DFT results

We ran r2SCAN molecular dynamics on one impact of a neutral 5 eV Ar atom on graphite(0001) (incident at 60° from the normal, on a line that passes 1.74 Å from C at the top and 1.03 Å from C at the top, slab at 0 K) (remark: not checked against measurements; one trajectory, not a mean) and found that its final polar angle of the scattered Ar atom relative to the surface normal is 68 degrees and its angular deflection of the scattered argon from its initial direction is 52 degrees.
When one impact of a neutral 15 eV Ar atom on Si(100)-(2×1), with one F on each dimer atom (incident along the normal, aimed at a point 0.1 Å from the highest atom, which is F, on a line that passes 0.11 Å from F 1.5 Å above the top and 0.60 Å from Si at the top, slab at 0 K) is calculated with r2SCAN molecular dynamics (remark: not checked against measurements; one trajectory, not a mean), the final polar angle of the scattered Ar atom relative to the surface normal is 14 degrees and the angular deflection of the scattered argon from its initial direction is 166 degrees.